formula; space group; system; theory; electron-phonon coupling constant λ; mean free path of electrons at 300 K [nm]
SrZn2AlSi (strontium zinc aluminum silicide); No. 44; with the lattice vectors of CaZn2AlSi; DFT (PBEsol); 0.196; 20.65